Calculated properties

tetragonal CNNbZr in No. 129 / r2SCAN meta-GGA / density: 7.41 g/cm³ / energy above competing phases: 17 meV/atom / cohesive energy: 7.40 eV/atom / states at Fermi level: 0.35 per eV per atom
monoclinic Bi₂Ca₃O₆ in No. 14 / r2SCAN meta-GGA / net magnetic moment: 0.00 μB per atom
NaBiFeTaO6 in R3 / r2SCAN+U (remark: without LO-TO splitting) / highest zone-center phonon frequency: 823 cm⁻¹
Pd3Pt5Se8 in P-4 / HSE06 hybrid DFT / computed least direct gap: 1.03 eV / computed band gap with spin-orbit coupling: 0.82 eV / density: 10.16 g/cm³ / energy above competing phases: 12 meV/atom